Computed values

Task: estimate the DFT-PBEsol result for Si-alloyed polar Pca2₁ Hf₀.₅Zr₀.₅O₂ with Si on 6.25% of cation sites (in-plane cell vectors of the polar phase's (001) plane scaled by +2% biaxial strain, own orientation of lowest energy, one special quasi-random Hf₁₅Zr₁₅Si₂O₆₄ cell) (remark: not checked against measurements).
Answer: energy with respect to the monoclinic-phase film 66.2 meV per formula unit